Q: What does r²SCAN give for CeNiHg (P-62m)?
A: The V/N is 20 Å3/atom.